ErAu2 (I4/mmm); PBE (remark: 4f moments left out); magnetic moment: 0.0 μB/atom
Sr4Ca2Cd3 (I4/mcm); r²SCAN; magnetic moment: 0.0 μB/atom
HfHg (Imma); r²SCAN; magnetic moment: 0.0 μB/atom
Na2Cd2Si2O7 (C2); r²SCAN; magnetic moment: 0.0 μB/atom